Computed values

Crystal  Space group  Theory  Result
tetragonal BaRu$_4$Si$_4$ (barium ruthenium silicide)  #86  r²SCAN  ħω_p (intraband, unscreened) 2.77 eV; minimum unscreened ħω_p over polarizations 1.18 eV; lowest bulk plasmon energy 17.11 eV; fraction of incident sunlight absorbed by an opaque specimen 53 %; T$_{vis}$ of a 10 nm film 28 %; hyperbolic bandwidth 0.41 eV
monoclinic (C$_2$H$_{10}$N$_2$)Br$_2$  #12  r²SCAN  r²SCAN bandgap excluding SOC 5.18 eV
orthorhombic ZnNiSiO$_4$  #63  r2SCAN+U  energy above the ground-state hull 35 meV atom⁻¹; calculated density 5.05 g/cm3
rhombohedral intermetallic Sc$_2$Ru$_3$Ga  #166  r²SCAN  net spin moment 0.3 μB/atom
MnSc2CrO6  P21/c  r2SCAN+U  modulus of the manganese nuclear quadrupole coupling e²Qq/h 10.5 MHz; max. NQR freq. (Mn) 3.09 MHz; V$_{zz}$(Sc) 5.18 ×10²¹ V/m²; EFG asymmetry parameter η at the Sc site 0.63; modulus of the scandium nuclear quadrupole coupling e²Qq/h 27.5 MHz; max. NQR freq. (Sc) 5.65 MHz
triclinic PtC$_8$H$_{12}$S$_4$  #2  r2SCAN+rVV10  B$_0$ 12 GPa
triclinic HgZn$_2$In$_2$Cl$_6$ (mercury zinc indium chloride)  #2  r2SCAN+rVV10  per-atom electron population of the occupied Hg(5d) states 10; centroid of the occupied Hg 5d PDOS (E$_{VBM}$ = 0) -5.59 eV; per-atom electron population of the occupied Zn(3d) states 10; centroid of the occupied Zn 3d PDOS (E$_{VBM}$ = 0) -7.14 eV; per-atom electron population of the occupied In(5s) states 1.8; centroid of the occupied In 5s PDOS (E$_{VBM}$ = 0) -3.06 eV
monoclinic Co$_3$(PO$_4$)$_4$  #14  r2SCAN+U  per-atom electron population of the occupied Co(3d) states 6.7; centroid of the occupied Co 3d PDOS (E$_{VBM}$ = 0) -4.79 eV; per-atom electron population of the occupied P(3p) states 1.0; centroid of the occupied P 3p PDOS (E$_{VBM}$ = 0) -4.99 eV; per-atom electron population of the occupied O(2p) states 5.0; centroid of the occupied O 2p PDOS (E$_{VBM}$ = 0) -2.98 eV
tetragonal intermetallic Fe$_3$CoPd$_{12}$  #123  r²SCAN  formation enthalpy -0.1 eV per atom
AcMg2In2  I4/mmm  r²SCAN  imaginary part of the interband dielectric function at 0.5 eV 36; imaginary part of the interband dielectric function at 0.75 eV 43; imaginary part of the interband dielectric function at 1 eV 34; imaginary part of the interband dielectric function at 1.25 eV 34; imaginary part of the interband dielectric function at 1.5 eV 24; imaginary part of the interband dielectric function at 2 eV 20
cubic Na$_2$PdH$_6$ (sodium palladium hydride)  #225  r²SCAN  energy above the ground-state hull 0.0 meV atom⁻¹; atomization energy per atom 2.50 eV per atom; calculated density 2.74 g/cm3
rhombohedral UHBr$_2$  #160  r2SCAN+rVV10  conduction-band effective mass parallel to the ab plane 1.5 m₀; m$_e$*[001] 16 m₀